a-InGaZnO₄ cooled at a rate of 3 × 10¹² K/s, O atom (bonded to 2 In and 1 Ga; 2.63 Å from the defect) at interstitial H (charge -1; as H on metal; nearest metals Zn at 1.6 Å, In at 1.8 Å, In at 3.4 Å, In at 3.4 Å and Zn at 3.4 Å) by r²SCAN (remark: such values missed their lab check; a learned potential made the glass; usually not the lowest form at this charge; includes a lasting rearrangement of the glass) -> C_Q(¹⁷O) 4.76 MHz, asymmetry parameter η of the electric field gradient tensor 0.20